{"compound": "ordered Mg0.25Cd0.5Zn0.25S0.25Te0.75", "space_group": "Amm2, orthorhombic", "method": "DFT-PBEsol", "lowest optical phonon frequency at Γ (imaginary shown as negative) [1/cm]": 27.12}